{"formula": "S1 Y4 Zn2", "sg": "No. 12", "xc": "DFT (r2SCAN)", "quadrupole coupling size (S) [MHz]": 1.47, "highest NQR line (S) [MHz]": 0.800}
{"formula": "Ir2 La1 Zn5", "sg": "No. 71", "xc": "DFT (r2SCAN)", "quadrupole coupling size (Ir) [MHz]": 109, "highest NQR line (Ir) [MHz]": 57.3}